1. C34H20F4O2 [No. 2], at 1.5 GPa: rVV10 (remark: without LO-TO splitting) highest optical phonon frequency at Γ 3159 cm⁻¹
2. Pb2Sn2HgS5 [No. 8]: PET-OMat-S (machine-learned potential) (remark: without LO-TO splitting) highest optical phonon frequency at Γ 324 cm⁻¹
3. Ni2Pd8Ga [No. 12]: PET-OMat-S (machine-learned potential) (remark: without LO-TO splitting) highest optical phonon frequency at Γ 210 cm⁻¹
4. WCo3Si4 [No. 146]: GFN1-xTB (tight binding) (remark: without LO-TO splitting) highest optical phonon frequency at Γ 425 cm⁻¹